Computed values

r2SCAN+rVV10 predicts that K3Sc(PO4)2 [P-3m1, No. 164] has a formation energy of -2.83 eV/atom.
hybrid DFT (HSE06) predicts that BaSrPrNbO6 [P-1, No. 2] has a formation energy of -3.07 eV/atom.